DFT results

When AgBiHfTiO6 in R3 is calculated with DFT (r2SCAN), the shear modulus G is 58 GPa and the elastic modulus is 150 GPa.
When Sn4Cu6Si6P12S in I-43m, no. 217 is calculated with DFT (r2SCAN), the shear modulus G is 34 GPa and the elastic modulus is 90 GPa.
We ran DFT (r2SCAN) on Ni3Be5 in Im-3m and found that its shear modulus G is 88 GPa and its elastic modulus is 227 GPa.
We ran DFT (r2SCAN) on Nb2BN in Cmcm, no. 63 and found that its shear modulus G is 188 GPa and its elastic modulus is 467 GPa.
We ran DFT (r2SCAN) on Hf4Sb5Te3 in Pmm2, no. 25 and found that its shear modulus G is 48 GPa and its elastic modulus is 121 GPa.
We ran DFT (r2SCAN) on SnSi2O6 in C2/c, no. 15 and found that its shear modulus G is 66 GPa and its elastic modulus is 165 GPa.
We ran r2SCAN+rVV10 on BaAlGe in P-6m2 and found that its shear modulus G is 39 GPa and its elastic modulus is 93 GPa.
When AlIrCa in Pnma, no. 62 is calculated with DFT (r2SCAN), the shear modulus G is 33 GPa and the elastic modulus is 90 GPa.